{"compound": "Ta2Hf3Sc", "space_group": "P-62m", "method": "rev-vdW-DF2", "formation energy [eV per atom]": 0.2}
{"compound": "InGa3PSb3", "space_group": "R3m", "method": "PET-OMat-S (machine-learned potential)", "formation energy [eV per atom]": -0.1}
{"compound": "K4Na2AsSb", "space_group": "P-6m2", "method": "DFT (r2SCAN)", "formation energy [eV per atom]": -0.5}
{"compound": "ordered MgSn0.5Ge0.5As2", "space_group": "I-4", "method": "PET-MAD-S 1.6 (machine-learned potential)", "formation energy [eV per atom]": -0.4}
{"compound": "rock-salt MgSe", "space_group": "Fm-3m", "expt.": "formation enthalpy -272 kJ/mol (NaCl type (B1), 298 K)", "method": "MACE-MPA-0+D3(BJ) (machine-learned potential)", "formation energy [eV per atom]": -1.3}
{"compound": "silica (SiO2)", "space_group": "Pnma", "expt.": "SiO2 (phase not stated): formation enthalpy -911 kJ/mol (298 K, crystalline)", "method": "r2SCAN+rVV10", "formation energy [eV per atom]": -2.9}
{"compound": "B2CSe", "space_group": "I-42d", "method": "DFT-PBEsol", "formation energy [eV per atom]": 0.0}
{"compound": "Sn4ScZrY2", "space_group": "Cm", "method": "DFT (r2SCAN)", "formation energy [eV per atom]": -0.7}
{"compound": "ordered CdS0.75Te0.25", "space_group": "Cm", "method": "rSCAN", "remark": "doubtful: it includes the strain energy of another functional's geometry", "formation energy [eV per atom]": -0.7}
{"compound": "GaAg3P2O8", "space_group": "C2/m", "method": "DFT-PBEsol", "formation energy [eV per atom]": -1.5}
{"compound": "CaZnGa3", "space_group": "I-4m2", "method": "AM05", "formation energy [eV per atom]": -0.4}
{"compound": "CdIn2SiAs3P", "space_group": "Cm", "method": "r2SCAN+rVV10", "formation energy [eV per atom]": -0.3}
{"compound": "PtKRbF6", "space_group": "P312", "method": "r2SCAN+SOC", "formation energy [eV per atom]": -2.3}
{"compound": "Ga2BSb3", "space_group": "P3m1", "method": "revTPSS", "remark": "doubtful: it includes the strain energy of another functional's geometry", "formation energy [eV per atom]": 0.2}
{"compound": "AlNb2TaB8", "space_group": "P6/mmm", "method": "MS2", "remark": "doubtful: it includes the strain energy of another functional's geometry", "formation energy [eV per atom]": -0.5}
{"compound": "AgNaS", "space_group": "Cmme", "method": "PBEsol+D3(BJ)", "formation energy [eV per atom]": -0.6}
{"compound": "ordered CuGaSe0.5S0.5Te", "space_group": "C2", "method": "SevenNet-l3i5 (machine-learned potential)", "formation energy [eV per atom]": -0.4}
{"compound": "InGaYP3", "space_group": "P63mc", "method": "hybrid DFT (HSE06)", "remark": "doubtful: it includes the strain energy of another functional's geometry", "formation energy [eV per atom]": -0.6}
{"compound": "InV2Hf3", "space_group": "Cmmm", "method": "r2SCAN+rVV10", "formation energy [eV per atom]": -0.1}
{"compound": "half-Heusler CoVGe", "method": "PET-OMat-S (machine-learned potential)", "formation energy [eV per atom]": -0.4}
{"compound": "Cu5W", "space_group": "Cmmm", "method": "r2SCAN+SOC", "formation energy [eV per atom]": 0.3}
{"compound": "NiFe2W", "space_group": "P4/mmm", "method": "optB88-vdW", "formation energy [eV per atom]": 0.0}
{"compound": "LaSi2TaO8", "space_group": "I-4m2", "method": "DFT (r2SCAN)", "formation energy [eV per atom]": -3.1}
{"compound": "ordered Zr1.5Ti0.5PSe2", "space_group": "Pm", "method": "HSE06+D3(BJ)", "formation energy [eV per atom]": -1.5}